a Ga dangling bond (backed by three N) with added OH near the interface of SiO2 on the polar faces of Al0.25Ga0.75N, 0.6 Å into the Al0.25Ga0.75N from interface 1, the metal face, (0001), of Al0.25Ga0.75N against SiO2 by TASK (remark: one site in one model; one charge is only metastable; a lower structure may be missing; the passivant also bonds to other atoms; the same calculation in HSE06 missed its lab check) -> thermodynamic charge-state transition energy (+2/+1) from the valence band top of Al$_{0.25}$Ga$_{0.75}$N -0.57 eV, thermodynamic charge-state transition energy (+2/0) from the valence band top of Al$_{0.25}$Ga$_{0.75}$N -0.68 eV, thermodynamic charge-state transition energy (+1/0) from the valence band top of Al$_{0.25}$Ga$_{0.75}$N -0.79 eV
interstitial H near the interface of Si$_{3}$N$_{4}$ on the polar faces of Al$_{0.25}$Ga$_{0.75}$N, 2.0 Å into the amorphous Si3N4 from interface 2, the N face, (000-1), of Al0.25Ga0.75N against Si3N4, bonded to 1 N at charge +1, bonded to 1 N at charge -1 by HISS (remark: one site in one model; a metastable level in HSE06; the defect moves or rebonds away from this site; the H stays a proton, with its electrons on the stack's own atoms; the same calculation in HSE06 missed its lab check) -> thermodynamic charge-state transition energy (+1/0) from the valence band top of Al$_{0.25}$Ga$_{0.75}$N 4.01 eV